| Compound | Symmetry | System | Method | Remark | top zone-centre optical mode [cm⁻¹] |
|---|---|---|---|---|---|
| RbNaF2 | R-3m | on the lattice of CsNaF2 | DFT-PBE | without LO-TO splitting | 234 |
| SnNiIn2 | P4/mmm, no. 123 | - | PET-OMat-S (machine-learned potential) | without LO-TO splitting | 133 |
| RuNbSb half-Heusler | - | - | MACE-MPA-0 (machine-learned potential) | without LO-TO splitting | 230 |
| NiAs-type BiNi | - | -1% uniaxial strain parallel to [0001] | PET-OMAD-S (machine-learned potential) | without LO-TO splitting | 220 |
| Re2CsP2 | I4/mmm, no. 139 | fixed CsMn2P2 cell | DFT-PBEsol | without LO-TO splitting | 421 |
| Al8LaBa | Cmmm, no. 65 | - | PET-OMAD-S (machine-learned potential) | without LO-TO splitting | 363 |
| PbBiAsI2 | P-6m2, no. 187 | - | optB88-vdW | without LO-TO splitting | 170 |
| CdCl2-type NiCl2 | - | -1% (0001) biaxial strain | rev-vdW-DF2 | without LO-TO splitting | 263 |
| B2 NiMn | Pm-3m | - | MEAM (force field) | without LO-TO splitting | 311 |
| cubic GeTiO3 | - | - | MACE-MPA-0 (machine-learned potential) | without LO-TO splitting | 521 |
| In4PAs3 | Cm, no. 8 | - | SevenNet-l3i5 (machine-learned potential) | without LO-TO splitting | 296 |
| GeGa4Te7 | P-3m1 | - | rVV10 | without LO-TO splitting | 162 |